DFT results

NbMo2Tc3 (P-3m1), (11-21) surface by r²SCAN+rVV10 => surface energy 3.30 J/m2
Ga6O3N4 (Imm2) by DFT (r2SCAN) => volume 12.5 Å³/atom
Pb$_{2}$BiIn$_{3}$S$_{8}$ (C2/m) by hybrid DFT (HSE06) => theoretical band gap 0.73 eV
BaPbLa$_{2}$Ga$_{2}$O$_{8}$ (P2$_{1}$) by DFT (r2SCAN) => energy above competing phases 22 meV/atom, cohesive energy 5.65 eV/atom
(011) BaLa$_{2}$Th(BO$_{3}$)$_{4}$ surface (P$\bar{1}$) by DFT (r2SCAN) => surface energy 0.76 J/m2
InGe$_{3}$SbTe$_{5}$ (R3m) by r²SCAN+rVV10 => formation energy -0.09 eV/atom
Sc$_{3}$Os$_{4}$In (Im$\bar{3}$m) by DFT (r2SCAN) => bulk modulus 185 GPa
BaCuScTeS$_{2}$ (Cmcm) by DFT (r2SCAN) => net magnetic moment 0.00 μB/atom
Cu2Si2As3P (Pmn21), wavelength: 633, thickness: 10 by r²SCAN, from the optical spectrum => plasma energy of the free electrons 3.34 eV
vanadium dioxide fluoride (VO$_{2}$F) (Cmm2) by r²SCAN+U+rVV10, harmonic => lowest optical phonon at Γ (negative if imaginary) by r2SCAN+U 71 cm⁻¹, highest phonon at Γ without the LO shift by r2SCAN+U 1039 cm⁻¹, lowest phonon among the waves that double the cell (negative if imaginary) by r2SCAN+U -79 cm⁻¹, most imaginary phonon (negative, or 0 if there is none) by r2SCAN+U -79 cm⁻¹, top of the phonon spectrum by r2SCAN+U 1116 cm⁻¹
ZrNb$_{2}$C$_{3}$ (C2/m) by isotropic Eliashberg theory in r²SCAN => superconducting temperature by isotropic Eliashberg theory 8.5 K
Be$_{3}$TeSe$_{2}$ (P3$_{1}$) by DFT (r2SCAN) => electronic permittivity by r2SCAN 6.08
ordered Hf$_{0.75}$Zr$_{0.25}$O$_{2}$ (Pnnn) by DFT (r2SCAN) => net magnetic moment 0.00 μB/atom
MoTc$_{2}$C$_{2}$ (P6$_{3}$/mmc) by DFT (r2SCAN) => theoretical band gap 0.00 eV
GeSi3C4 (Pmn21) by HSEsol => theoretical least direct gap 3.39 eV, theoretical band gap with spin-orbit coupling 3.12 eV, density 4.04 g/cm³, energy above competing phases 91 meV/atom
AlTiSbO6 (P42nm), (110) surface by r²SCAN+U => surface energy 1.14 J/m2